Simulation summary

transition-state theory on HSE06-D3(BJ)//r2SCAN+rVV10 run on a-Si3N4 surface bearing 4.3 NH2 groups and 4.3 NH groups per nm², reaction Mo(CO)6 → Mo(CO)5* + CO at a full inhibitor layer of CF3COOH (bound by CF3COOH + NH2* → C2O2F3* + NH3; 3.4 per nm²), 1.16 nm² supercell, gas pressure 10 Pa (remark: not checked against measurements; from a constrained structure, not a true saddle; its edge-sharing tetrahedra may be unusually reactive; one patch of a glass that a learned potential made; the slab has a lower form; with estimated vibrations) finished: log10 of the rate constant of the reaction from the adsorbed state in s⁻¹ (250 °C) = -6.8
transition-state theory on rev-vdW-DF2//r2SCAN+rVV10 run on (101) surface of α-cristobalite SiO2 at a coverage of 4.9 OCH3 nm⁻², reaction aniline → NHPh* + H* (by N-H scission, opening one of the surface's Si-O bonds), 1.63 nm² supercell, gas pressure 10 Pa (remark: this method missed its lab check on sticking probabilities; with estimated vibrations) finished: log10 of the rate constant of the reaction from the adsorbed state in s⁻¹ (250 °C) = -9.4
transition-state theory on optB88-vdW//r2SCAN+rVV10 run on clean Ru(0001) surface, reaction Ru(PhEt)(Et-chd) → Ru(PhEt)* + Et-chd* (Ru(PhEt)(Et-chd) = (1-ethyl-1,4-cyclohexadiene)(ethylbenzene)ruthenium) at a full inhibitor layer of ethanol (bound by EtOH → C2H5O* + ½ H2; 5.7 per nm²), 1.57 nm² supercell, gas pressure 10 Pa (remark: not checked against measurements; from a constrained structure, not a true saddle; the inhibitors move aside, over an unknown barrier; with estimated vibrations) finished: log10 of the rate constant of the reaction from the adsorbed state in s⁻¹ (250 °C) = -34.9
transition-state theory on ωB97M-V//r2SCAN+rVV10 run on non-crystalline Al2O3 with 7.2 surface OH groups per square nanometer, reaction HCOOH → O2CH* + H* (by O-H scission), 1.11 nm² supercell, gas pressure 10 Pa (remark: r2SCAN+rVV10 missed its lab check on sticking probabilities; includes a surface proton's move; one patch of a glass that a learned potential made; the slab has a lower form; with estimated vibrations) finished: log10 of the rate constant of the reaction from the adsorbed state in s⁻¹ (250 °C) = 10.3
transition-state theory on rev-vdW-DF2//r2SCAN+rVV10 run on clean W(110) surface, reaction [C5H7O2]* + Ta(NMe2)5 → NMe2* + [C5H7O2]Ta(NMe2)4* (Ta(NMe2)5 = pentakis(dimethylamido)tantalum) at a full inhibitor layer of acetylacetone (enol) (bound by Hacac → C5H7O2* + ½ H2; 2.7 per nm²), less one molecule per cell,, 1.48 nm² supercell, gas pressure 10 Pa (remark: not checked against measurements; from a constrained structure, not a true saddle; with estimated vibrations) finished: log10 of the rate constant of the reaction from the adsorbed state in s⁻¹ (250 °C) = -21.7
transition-state theory on ωB97M-V//r2SCAN+rVV10 run on non-crystalline HfO2 with 6.7 surface OH groups per square nanometer, reaction O-H* + HfCp(NMe2)3 → O-Hf(C5H5)(NMe2)2* + HNMe2 (HfCp(NMe2)3 = (cyclopentadienyl)tris(dimethylamido)hafnium) at a full inhibitor layer of isopropanol (bound by iPrOH + OH* → C3H7O* + H2O; 5.0 per nm²), less one molecule per cell,, 1.19 nm² supercell, gas pressure 10 Pa (remark: not checked against measurements; from a constrained structure, not a true saddle; one patch of a glass that a learned potential made; with estimated vibrations) finished: log10 of the rate constant of the reaction from the adsorbed state in s⁻¹ (250 °C) = -32.3